* BeNaP(1 0 0) surface [P4/nmm, tetragonal], d_slab = 7.5 Å: vdW-DF3-opt1 CBM depth below vacuum 2.7 eV